DFT results

tetragonal K2CdSnS4(100) (I-4), 7.2 Å slab | HISS | calculated lowest direct bandgap 3.429 eV
trigonal HgB2C8N8 (P-3m1), 2D sheet, 1-layer-thick film | HSE06+D3 | conduction band minimum below the vacuum level 4.24 eV
monoclinic Y3Ag2Si4(010) (C2/m), 8.4 Å slab | LDA | calculated electronic band gap 0.00 eV
SrPtZn, (10-10)-cut slab, thickness ≈ 12 Å, indices referred to the ordered cell, Ba substituted for the outermost Sr | r²SCAN | mean density of states in a window of roughly ±0.2 eV centred on E_F 0.257 states/eV per atom
tetragonal AgZnAsO4 (I-4) | PBEsol | elastic stiffness constant C33 42.07 GPa | elastic stiffness constant C44 20.68 GPa | Voigt-Reuss-Hill Poisson ratio ν_VRH 0.351 | longitudinal sound speed in the polycrystalline material 3.667 km/s | transverse elastic wave velocity in the polycrystal 1.757 km/s | θ_D from the mean sound velocity 241.2 K
rhombohedral Y3In4 (R-3), point defect Va_In (q = 0) (8-fold site), simulation box of 28 atoms | PBEsol | mean density of states in a window of roughly ±0.4 eV centred on E_F 0.683 states/eV per atom
rhombohedral Sn2SSe (R3m), point defect Va_Sn (q = 0) (next to 3 S), 28-atom simulation cell, with respect to the elemental phases | HSE06 (remark: doubtful: it includes the strain energy of another functional's geometry) | E_form 0.74 eV
Mg3In2SnO8 (Cm), neutral Mg vacancy (site 1 of 3), 28-atom cell, from the pure elements | HSE06 | E_form 8.84 eV